First-principles data

1. methylated a-SiO2 slab modeling SiOCH, bearing 2.8 Si-CH3 groups and 1.4 OH groups per nm², reaction O-[C4H12NSi]* + Ta(NMe2)5 → O-Ta(NMe2)4* + [C4H12NSi]NMe2 (Ta(NMe2)5 = pentakis(dimethylamido)tantalum) at a full inhibitor layer of bis(dimethylamino)dimethylsilane (bound by SiMe2(NMe2)2 + H* → SiC4H12N* + C2H7N; 0.7 per nm²), 1.45 nm² cell: HSE06-D3(BJ)//r2SCAN+rVV10 (remark: not checked against measurements; a higher saddle may lie on the way; from a constrained structure, not a true saddle; one patch of a glass that a learned potential made; the slab may have a lower form) transition-state energy (relative to the separated reactants) 2.39 eV, activation barrier (from the adsorbed state) 3.23 eV
2. fifth intermediate in the aqueous cleavage of the Si-N bond of Si(NH2)3-NHSi(CH3)3 (a cluster model of SiCN) by HF with H3O⁺, 3 further explicit waters, etchant at 1 mol/L, its parts already together, associative path; at this point: adduct: ωB97M-V/SMD//B3LYP-D4 Si-N Wiberg bond order (bond to the leaving group) 0.47, intrinsic atomic orbital charge on the central Si 1.77 e, intrinsic atomic orbital charge on the leaving N -0.92 e
3. AlN, (C_{N}–v_{Al}) defect complex, in its lowest form at each charge: r²SCAN (remark: not checked against measurements) lowest principal value of the elastic dipole (positive if it expands the crystal) (charge -2, Fermi level at the valence band top) -13.4 eV, middle principal value of the elastic dipole (positive if it expands the crystal) (charge -2, Fermi level at the valence band top) 20.9 eV, highest principal value of the elastic dipole (positive if it expands the crystal) (charge -2, Fermi level at the valence band top) 20.9 eV
4. amorphous In-Ga-Zn oxide (In:Ga:Zn = 2:2:1), O atom (bonded to 2 In and 1 Ga; 2.97 Å from the defect) (the higher in shift of 2 such) at interstitial H (charge -1; as H on metal; nearest metals In at 1.9 Å, In at 2.0 Å, In at 2.8 Å, In at 3.1 Å and In at 3.4 Å): r²SCAN (remark: not checked against measurements; a learned potential made the glass; usually not the lowest form at this charge; without the cell's charged background, about 0.2 eV higher per unit of positive charge; with the core hole its sign may differ) initial-state O 1s binding-energy shift (relative to its element's mean in the defect-free film) -0.42 eV, initial-state O 1s binding-energy shift (relative to the same atom without the defect) 0.01 eV
5. gaseous Hf(OiPr)2, name: diisopropoxohafnium: ωB97M-V without VV10//ωB97X-D3(BJ) dipole moment 1.90 D
6. MoP [P-6m2, hexagonal]: RPBE on rescaled r2SCAN geometries (remark: not checked against measurements) bulk ballistic conductance per area at 300 K (along [0001]) 0.737 ×10¹⁵ S/m²
7. initially bare TiN(100), then modified (N replaced by O: 1.4 per nm²), recoil ejection of TiO from the surface, kick along the outward normal to the group TiO as a whole with ligands that it shared with its neighbours, which has 4 Ti-N and 4 O-Ti bonds to the surface and whose Ti lies 0.20 Å below the highest atom, 0.71 nm² cell at 0 K: PBEsol on r2SCAN geometries (remark: not checked against measurements) frozen-atom removal energy (to take neutral TiO far away with every atom frozen) 13.26 eV
8. a-InGaZnO4 at a low density of 4.75 g/cm³, O atom (bonded to 1 In and 2 Ga; 2.78 Å from the defect) at an O vacancy holding one H (charge +1; as H on metal; the missing O was bonded to 1 Ga and 3 Zn; nearest metals Ga at 1.7 Å, Zn at 2.0 Å, Zn at 2.3 Å, Zn at 2.6 Å and Ga at 3.8 Å): r²SCAN (remark: not checked against measurements; a learned potential made the glass; without the cell's charged background, about 0.2 eV higher per unit of positive charge; with the core hole its sign may differ) initial-state O 1s binding-energy shift (relative to its element's mean in the defect-free film) 0.45 eV, initial-state O 1s binding-energy shift (relative to the same atom without the defect) 0.12 eV
9. reaction MoH2(cyclo[CCHCHCHCH])(Cp)* → MoH2(Cp)* + cyclo[CCHCHCHCH]* on Mo(110): r2SCAN+rVV10//rev-vdW-DF2 (remark: this method puts whole depositions too far uphill) reaction energy (each species adsorbed separately) 0.05 eV
10. Ru (01-19) [P63/mmc, hexagonal], unreconstructed, vicinal to (0001): RPBE on rescaled PBEsol geometries (remark: not checked against measurements) work function 4.57 eV; vs lab value: Ru (hcp, P63/mmc): work function = 4.52 eV (photoelectric)
11. the gas-phase dissociative ionization e⁻ + CHFBrI → CHBrI⁺ + F + 2 e⁻: r2SCAN-D4//ωB97X-D3(BJ) thermochemical threshold energy at 0 K 12.35 eV
12. CH3N(C)CHCO/Co(0001): rev-vdW-DF2 shortest bond from adsorbate C to surface Co 1.87 Å, shortest bond from adsorbate O to surface Co 2.08 Å, longest C-N bond length within the adsorbate 1.46 Å, C-C bond length within the adsorbate 1.39 Å, C-O bond length within the adsorbate 1.34 Å